Calculated properties

wurtzite GaN with Gd on 8.33% of the cation sites ((0001) film at -1% biaxial strain, one quasi-random Ga44Gd4N48 cell) was studied in r2SCAN+rVV10 (remark: not checked against measurements), where its ε⊥(0) relative to c at fixed strain equals 9.98 and its static relative permittivity εr along c at constant strain equals 11.40. Within LDA, Li and Si co-doped wurtzite GaN (4.17% and 8.33% of cation sites, respectively) (stress-free, one quasi-random Ga42Si4Li2N48 cell) (remark: not checked against measurements) is found to have an ε⊥(0) relative to c at fixed strain of 9.78 and a static relative permittivity εr along c at constant strain of 10.74. layer-ordered wurtzite AlN with Sc on 41.7% of cation sites, filling one basal plane after the next adjacent one (stress-free, Al28Sc20N48 cell) was studied in HSE06, where its ε⊥(0) relative to c at fixed strain equals 9.81 and its static relative permittivity εr along c at constant strain equals 11.24. wz-GaN with a cation-site Gd concentration of 16.7% ((0001) film at -3% biaxial strain, one quasi-random Ga40Gd8N48 cell) was studied in LDA (remark: not checked against measurements), where its ε⊥(0) relative to c at fixed strain equals 10.72 and its static relative permittivity εr along c at constant strain equals 12.14. wurtzite AlN with B on 4.17% of the cation sites and Y on 4.17% of the cation sites (stress-free, one quasi-random Al44B2Y2N48 cell) was studied in r2SCAN, where its ε⊥(0) relative to c at fixed strain equals 8.54 and its static relative permittivity εr along c at constant strain equals 9.78. wurtzite Al0.67Sc0.33N with In on 16.7% of the cation sites (stress-free, one quasi-random Al24Sc16In8N48 cell) was studied in PBEsol, where its ε⊥(0) relative to c at fixed strain equals 10.54 and its static relative permittivity εr along c at constant strain equals 14.02. Ca and Zr co-doped wurtzite GaN (4.17% and 4.17% of cation sites, respectively) (stress-free, one quasi-random Ga44Ca2Zr2N48 cell) was studied in r2SCAN (remark: not checked against measurements), where its ε⊥(0) relative to c at fixed strain equals 10.07 and its static relative permittivity εr along c at constant strain equals 11.53. Within LDA, wurtzite AlN with Be on 8.33% of the cation sites and Sn on 8.33% of the cation sites (stress-free, one quasi-random Al40Be4Sn4N48 cell) is found to have an ε⊥(0) relative to c at fixed strain of 8.87 and a static relative permittivity εr along c at constant strain of 10.70. Within LDA, wurtzite AlN with Zn on 8.33% of the cation sites and Hf on 8.33% of the cation sites ((0001) film at +2% biaxial strain, one quasi-random Al40Zn4Hf4N48 cell) (remark: not checked against measurements) is found to have an ε⊥(0) relative to c at fixed strain of 9.23 and a static relative permittivity εr along c at constant strain of 12.58. Within HSE06, wurtzite Ga0.75Sc0.25N with compensating vacancies on 2.08% of the cation sites and compensating vacancies on 2.08% of the N sites (stress-free, one quasi-random Ga35Sc12N47 cell) (remark: not checked against measurements) is found to have an ε⊥(0) relative to c at fixed strain of 10.07 and a static relative permittivity εr along c at constant strain of 12.14. Within PBEsol, wurtzite AlN with Be on 8.33% of the cation sites and Ti on 8.33% of the cation sites (stress-free, one quasi-random Al40Be4Ti4N48 cell) is found to have an ε⊥(0) relative to c at fixed strain of 9.40 and a static relative permittivity εr along c at constant strain of 12.29. wz-AlN:B (8.33 at.% of cations) with B in unbroken [0001] columns (stress-free, Al44B4N48 cell) was studied in PBEsol, where its ε⊥(0) relative to c at fixed strain equals 8.56 and its static relative permittivity εr along c at constant strain equals 10.05. Within LDA, wurtzite Al0.67Sc0.33N with La on 8.33% of the cation sites ((0001) film at -3% biaxial strain, one quasi-random Al28Sc16La4N48 cell) (remark: not checked against measurements) is found to have an ε⊥(0) relative to c at fixed strain of 11.93 and a static relative permittivity εr along c at constant strain of 14.71. Within r2SCAN+rVV10, Mg and Hf co-doped wurtzite AlN (16.7% and 16.7% of cation sites, respectively) ((0001) film at -3% biaxial strain, one quasi-random Al32Mg8Hf8N48 cell) (remark: not checked against measurements) is found to have an ε⊥(0) relative to c at fixed strain of 8.71 and a static relative permittivity εr along c at constant strain of 10.64. Within r2SCAN+rVV10, wurtzite GaN with Sc on 41.7% of the cation sites ((0001) film at +3% biaxial strain, one quasi-random Ga28Sc20N48 cell) (remark: not checked against measurements) is found to have an ε⊥(0) relative to c at fixed strain of 11.62 and a static relative permittivity εr along c at constant strain of 17.65. wurtzite ZnO doped with Sn (4.17% of cation sites), charge-compensated by cation vacancies (4.17% of cation sites) (stress-free, one quasi-random Zn44Sn2O48 cell) was studied in LDA (remark: not checked against measurements; the gap is narrow, which makes responses unsure), where its ε⊥(0) relative to c at fixed strain equals 9.80 and its static relative permittivity εr along c at constant strain equals 12.24.